First-principles data

Crystal & Space group & System & Theory & Remark & E_vac − E_F [eV] \\
\hline
trigonal Sn6Cu3AuCo2(11-20) surface & P312 & slab thickness = 7.0 Å & GGA-PBEsol & - & 4.2 \\
tetragonal RhEuSi3(100) surface & I4mm & slab thickness = 8.3 Å & GGA-PBEsol & - & 4.1 \\
BiNiSe & - & (001)-oriented film, around 9 angstroms thick, outermost bismuth swapped out for indium & HISS & doubtful: this k-mesh is coarse for a metal & 4.4 \\
PtNiAgAl3 & P3m1 & (11-20) surface, 7.2 Å film & EV93 & - & 4.0 \\
monoclinic Ga5Zn2Ag4(001) surface & C2/m & slab thickness = 12.6 Å & GGA-PBEsol & - & 4.5 \\
tetragonal Sn4Co(100) surface & P4/nbm & slab thickness = 12.4 Å & DFT-LDA & - & 4.3 \\
cubic CuAu3(311) surface & Pm-3m & slab thickness = 7.2 Å & r2SCAN meta-GGA & - & 4.9 \\
VW2 & I4/mmm & (001) surface, 9.2 Å film & r2SCAN+rVV10+SOC & - & 4.4 \\
orthorhombic Sn2PtPd2(100) surface & Cmc21 & slab thickness = 4.3 Å & r2SCAN+D3(BJ)-ATM & - & 4.6 \\
Cu2MnRb2Te4 & - & (110)-oriented film, film thickness ~8 Å, plane indexed on the ordered lattice & r2SCAN meta-GGA & - & 4.3 \\
In3Pd2 & - & (100)-oriented film, around 11 angstroms thick, outermost indium swapped out for magnesium & HSE06 hybrid DFT & - & 3.7 \\
orthorhombic Cu5Co2(100) surface & Immm & slab thickness = 6.1 Å & r2SCAN+rVV10 & - & 4.4 \\
orthorhombic V3B4(010) surface & Immm & slab thickness = 7.5 Å & r2SCAN meta-GGA & - & 4.7 \\
triclinic Ga2Rh4Mg5(001) surface & P-1 & slab thickness = 22.4 Å & HISS & - & 4.3 \\
cubic Rh3Pu(111) surface & Pm-3m & slab thickness = 11.4 Å & SCAN+rVV10 & - & 4.0 \\
PdSc3O & - & (100)-oriented film, film thickness ~9 Å, plane indexed on the ordered lattice & HSE06 hybrid DFT & - & 2.9 \\
Ir2NiO6 & P42/mnm & (001) surface, 9.2 Å film & GGA-PBEsol & - & 5.1 \\
hexagonal Ag3Ca3AsSb2(10-10) surface & P-62m & slab thickness = 6.3 Å & SCAN+rVV10 & - & 3.3 \\
orthorhombic PdMo2Hf3(010) surface & Cmmm & slab thickness = 6.9 Å & TM & - & 4.6 \\
orthorhombic CuRh6Mg5(001) surface & Immm & slab thickness = 19.4 Å & GGA-PBEsol & - & 4.2 \\
Ba2IrO4 & I4/mmm & (100) surface, 4.0 Å film & GGA-PBEsol & - & 2.6 \\
orthorhombic MoV11(001) surface & Immm & slab thickness = 6.3 Å & HSE06 hybrid DFT & - & 5.0 \\
WB4 & P63/mmc & (10-10) surface, 7.6 Å film & HSE06 hybrid DFT & - & 5.4 \\
Co2NiAl3 & P4/mmm & (110) surface, 8.0 Å film & r2SCAN+rVV10 & - & 4.9 \\
tetragonal MoNb4(101) surface & I4/m & slab thickness = 8.8 Å & optB88-vdW & - & 3.3 \\
trigonal Ni2LaMgSi2(11-20) surface & P-3m1 & slab thickness = 8.2 Å & WC & - & 3.5 \\
tetragonal RuYSi(100) surface & P4/nmm & slab thickness = 14.6 Å & r2SCAN+SOC & - & 3.7 \\
tetragonal GaNi2Sc3(110) surface & P4/mmm & slab thickness = 9.0 Å & GGA-PBEsol & - & 3.6 \\
MgCN2 & R-3m & (10-10) surface, 6.6 Å film & r2SCAN meta-GGA & - & 4.7 \\
monoclinic Zr2Sc2N3(001) surface & C2/m & slab thickness = 10.9 Å & GGA-PBEsol & - & 3.5 \\
monoclinic Ga2Pd6Sc(100) surface & C2/m & slab thickness = 7.6 Å & HISS & - & 4.7 \\
monoclinic SnPd5(110) surface & C2/m & slab thickness = 10.8 Å & GGA-PBEsol & - & 4.9 \\